monoclinic RuCo₃Sb₈ in P2/m / r2SCAN / CIELAB lightness L* 78 / a* (CIELAB colour) -2 / color parameter b* -2 / CIELAB chroma C* 3
cubic AuLaCaGe in F4̄3m / r2SCAN / CIELAB lightness L* 80 / a* (CIELAB colour) -5 / color parameter b* -4 / CIELAB chroma C* 6
orthorhombic Au₂PtCa₃ in Cmmm / r2SCAN / CIELAB lightness L* 82 / a* (CIELAB colour) -5 / color parameter b* 8 / CIELAB chroma C* 10
orthorhombic Ga₁₃Nb₅ in Cmmm / r2SCAN / CIELAB lightness L* 75 / a* (CIELAB colour) 2 / color parameter b* -2 / CIELAB chroma C* 3
tetragonal Sn₂GaY in P4/mmm / r2SCAN / CIELAB lightness L* 88 / a* (CIELAB colour) -1 / color parameter b* 2 / CIELAB chroma C* 2
TiPt5Al in P4/mmm / r2SCAN / CIELAB lightness L* 83 / a* (CIELAB colour) 0.00 / color parameter b* -3 / CIELAB chroma C* 3
cubic CeS in Fm3̄m / r2SCAN / CIELAB lightness L* 76 / a* (CIELAB colour) -1 / color parameter b* 8 / CIELAB chroma C* 8
tetragonal AlCu₄Pt₅ in P4/mmm / r2SCAN / CIELAB lightness L* 83 / a* (CIELAB colour) 1 / color parameter b* 7 / CIELAB chroma C* 7
tetragonal Co₂YSi₂ in I4/mmm / r2SCAN / CIELAB lightness L* 71 / a* (CIELAB colour) 7 / color parameter b* 0.00 / CIELAB chroma C* 7
cubic AlW₃ in Pm3̄n / r2SCAN / CIELAB lightness L* 80 / a* (CIELAB colour) -3 / color parameter b* 0.00 / CIELAB chroma C* 3
orthorhombic Ga₄PtPdSc₂ in Amm2 / r2SCAN / CIELAB lightness L* 77 / a* (CIELAB colour) 1 / color parameter b* 2 / CIELAB chroma C* 2
orthorhombic InZn₂Ag₃ in Pmmn / r2SCAN / CIELAB lightness L* 90 / a* (CIELAB colour) -2 / color parameter b* 4 / CIELAB chroma C* 4
orthorhombic Ga₂Cu₉La₃ in Immm / r2SCAN / CIELAB lightness L* 82 / a* (CIELAB colour) 1 / color parameter b* 6 / CIELAB chroma C* 6
tetragonal Ru₄DyB₄ in I4₁/acd / r2SCAN / CIELAB lightness L* 80 / a* (CIELAB colour) -1 / color parameter b* 3 / CIELAB chroma C* 3
tetragonal Zn₂AgRu in P4/mmm / r2SCAN / CIELAB lightness L* 73 / a* (CIELAB colour) 5 / color parameter b* 3 / CIELAB chroma C* 5
Ni4ZnAl5 in P4/mmm / r2SCAN / CIELAB lightness L* 81 / a* (CIELAB colour) 2 / color parameter b* 10 / CIELAB chroma C* 10